DFT results

When the reaction O-H* + Ru(EtCp)(dmpd) → O-Ru(EtCp)* + Hdmpd (first ligand exchange; dmpd = 2,4-dimethylpentadienyl) on alpha-cristobalite SiO2 (101) surface, single silanol coverage 4.9 /nm² (A = 1.63 nm² per surface cell) is calculated with HSE06-D3(BJ)//r²SCAN+rVV10 (remark: r2SCAN+rVV10 missed its lab check on barriers), the activation barrier from the adsorbed state is 1.25 eV, the E_TS − E(separated reactants) is 0.17 eV, the reverse reaction barrier relative to the adsorbed product state is 0.61 eV and the max(E_j − E_i) over all states i and later states j of the reaction path, including the desorbed state is 2.45 eV.

We ran RPBE//r²SCAN+rVV10 on the etch step (*Si)SiH2(OH) + HF(g) + H2O(g) → *SiH + H2O(g) + SiH2F(OH)(g) (HF breaking the last Si-Si back bond, with H2O as the proton's relay) on Si(111) with one H bonded to every outermost Si atom (surface area of 1.15 nm² per cell) (remark: r2SCAN+rVV10 missed its lab check on barriers) and found that its intrinsic activation energy (relative to the adsorbed reactant) is 1.44 eV, its E_TS − E_separated reactants is 1.00 eV and its activation energy of the reverse reaction, measured from the adsorbed products is 2.25 eV.

When the reaction O-H* + Hf(MeCp)2Me(OMe) → O-Hf(MeCp)Me(OMe)* + MeCpH (first ligand exchange) on monoclinic HfO2(-111) ALD starting surface with 2.3 terminal hydroxyls and 2.3 bridging hydroxyls (OH) per nm² (A = 1.31 nm² per surface cell) is calculated with RPBE//r²SCAN+rVV10 (remark: r2SCAN+rVV10 missed its lab check on barriers; a higher saddle may lie on the way; crowded by its periodic images), the activation barrier from the adsorbed state is 0.79 eV, the E_TS − E(separated reactants) is 2.24 eV, the reverse reaction barrier relative to the adsorbed product state is 2.29 eV and the max(E_j − E_i) over all states i and later states j of the reaction path, including the desorbed state is 2.24 eV.

When the reaction Si2H6(g) → SiH3* + SiH3* (dissociative adsorption) at the two atoms of one dimer (bare Si and bare Si) on strained Si0.75Ge0.25(001)-(2×1):H, lattice-matched in plane to Si (−1.0%), with the reaction site excluded from the H coverage (A = 2.36 nm² per surface cell) is calculated with rev-vdW-DF2//r²SCAN+rVV10 (remark: r2SCAN+rVV10 missed its lab check on barriers; one random arrangement of the alloy), the activation barrier from the adsorbed state is 0.55 eV, the E_TS − E(separated reactants) is 0.14 eV, the reverse barrier is 2.59 eV and the overall reaction barrier, maximum energy rise from any state to a subsequent state is 0.55 eV.

We ran RPBE//r²SCAN+rVV10 on the reaction C2H3O2* → CH3* + CO2 at a full inhibitor layer of acetic acid (bound by AcOH → C2H3O2* + ½ H2; 6.7 per nm²) on Cu (111), bare (A = 1.48 nm² per cell) (remark: r2SCAN+rVV10 missed its lab check on layers' densities and losses; a surface atom is also pulled from its site) and found that its energy barrier is 2.28 eV.

We ran r²SCAN on r²SCAN+rVV10 geometries on the reaction Si-O + H2O → Si-OH + H-O of one molecule with one Si-O bond in La2Si2O7 glass (single site chosen for a low-energy product: bond length 1.62 Å, Si under attack bound to 4 O, departing O bound to 1 Si and 2 La with angles of 100° and 145° to that bond) (remark: barely checked against measurements; a learned potential made the glass; other bonds change too; probably about 0.2 eV too low, to judge by coupled cluster on molecules; the search is unsure in glasses with a metal; includes the molecule's move from another atom, where it may react more easily; a higher saddle may lie on the way) and found that its energy barrier relative to the most stable pre-reaction complex at the bond is 1.17 eV.

When the reaction Mo(PhEt)2 → Mo(PhEt)* + PhEt* (Mo(PhEt)2 = bis(ethylbenzene)molybdenum) at a full inhibitor layer of butanal (bound by butanal → C4H7O* + ½ H2; 5.6 per nm²) on pristine TiN(100) (A = 1.78 nm² per cell) is calculated with rev-vdW-DF2//r²SCAN+rVV10 (remark: not checked against measurements; a structure isn't fully relaxed; a surface atom is drawn up, over an unknown barrier; from a constrained structure, not a true saddle; its electronic state is in doubt; the inhibitors move aside, over an unknown barrier), the E_a from the adsorbed state is 8.36 eV.

We ran optB88-vdW//r²SCAN+rVV10 on the reaction [C5H14NSi]* + CoCp2 → C5H5* + [C5H14NSi]Co(C5H5)* (CoCp2 = bis(cyclopentadienyl)cobalt) at a full inhibitor layer of (dimethylamino)trimethylsilane (bound by SiMe3(NMe2) → SiC5H14N* + ½ H2; 2.0 per nm²) on Co (0001), bare (A = 1.47 nm² per cell) (remark: not checked against measurements; from a constrained structure, not a true saddle; its electronic state is in doubt) and found that its E_a from the adsorbed state is 2.67 eV.

When the etch step (*Ge)3GeH + HF(g) + HF(g) → (*Ge)3GeF + HF(g) + H2(g) (HF replacing H, with a second HF as the proton's relay) on Ge(111), with one H on each top Ge atom (1.25 nm² cell) is calculated with HSE06-D3(BJ)//r²SCAN+rVV10 with a CCSD(T) cluster correction (remark: r2SCAN+rVV10 missed its lab check on barriers), the energy barrier from the adsorbed reactants to the transition state is 1.72 eV, the energy of the transition state with respect to the infinitely separated reactants is 1.32 eV and the activation energy of the reverse reaction starting from the adsorbed products is 1.99 eV.

We ran RPBE//r²SCAN+rVV10 on the reaction AcOH → C2H3O2* + H* (by C-H scission; AcOH = acetic acid) on W (110), bare (A = 1.13 nm² per cell) (remark: r2SCAN+rVV10 missed its lab check on barriers; the adsorbed molecule has a nearly broken bond) and found that its E_a from the adsorbed state is 0.98 eV.

When the reaction C4H11O3Si* + H* → Si(nBu)(OH)3 at a full inhibitor layer of butyltrihydroxysilane (bound by Si(nBu)(OH)3 + OH* → SiC4H11O3* + H2O; 3.6 per nm²) on a-Al2O3 (7.2 OH/nm²) (A = 1.11 nm² per cell) is calculated with ωB97M-V//r²SCAN+rVV10 (remark: r2SCAN+rVV10 missed its lab check on layers' densities and losses; one patch of a glass that a learned potential made; the slab has a lower form), the energy barrier is 0.98 eV, the reaction energy before product desorption is 0.75 eV, the ΔE_r (gaseous product desorbed) is 2.71 eV and the ΔE_des (gaseous product) is 1.96 eV.

We ran rev-vdW-DF2//r²SCAN+rVV10 on the reaction MeSH → CH3S* + H* (MeSH = methanethiol) on Ru (0001), bare (A = 1.01 nm² per cell) (remark: r2SCAN+rVV10 missed its lab check on barriers) and found that its E_a from the adsorbed state is 0.18 eV and its energy of the transition state with respect to the separated reactants is -1.39 eV.

When the reaction HfCl4 → HfCl3* + Cl* (dissociative adsorption) on bare β-Si3N4(0001) surface (A = 1.50 nm² per surface cell) is calculated with rev-vdW-DF2//r²SCAN+rVV10 (remark: r2SCAN+rVV10 missed its lab check on barriers; a higher saddle may lie on the way; other bonds change too; the saddle covers only a later part of the step), the activation barrier from the start of the path is 1.37 eV, the E_TS − E(separated reactants) is -3.39 eV and the reverse barrier is 1.92 eV.

When the reaction H* + H* → H2(g) (recombinative desorption) at neighbouring atoms of two dimers in one row (Ge-H and Ge-H) on H-covered Si(001)-2×1, with its top two layers of Ge (A = 2.36 nm² per surface cell) is calculated with rev-vdW-DF2//r²SCAN+rVV10 (remark: r2SCAN+rVV10 missed its lab check on barriers), the energy barrier is 1.31 eV, the reverse reaction barrier relative to the adsorbed product state is -0.07 eV and the max(E_j − E_i) over all states i and later states j of the reaction path, including the desorbed state is 1.38 eV.

We ran HSE06-D3(BJ)//r²SCAN+rVV10 on the reaction C4H12NOSi* + H* → C4H13NOSi at a full inhibitor layer of bis(dimethylamino)dimethylsilane (bound by SiMe2(NMe2)2 + H* → SiC4H12N* + C2H7N; 2.0 per nm²) on a-TiO2 (4.1 OH/nm²) (A = 1.46 nm² per cell) (remark: r2SCAN+rVV10 missed its lab check on layers' densities and losses; a higher saddle may lie on the way; one patch of a glass that a learned potential made) and found that its energy barrier is 0.87 eV.

We ran optB88-vdW//r²SCAN+rVV10 on the reaction MoCl5 → MoCl5* (between the inhibitors) at a full inhibitor layer of butylamine (bound by BuNH2 → C4H10N* + ½ H2; 5.9 per nm²), less one molecule per cell, on bare Mo(110) (1.54 nm² cell) (remark: not checked against measurements; the adsorbed precursor is ionized, so this holds only at about one per cell; the top may be a constrained point on the way into the layer) and found that its E_a from the adsorbed state is 0.73 eV.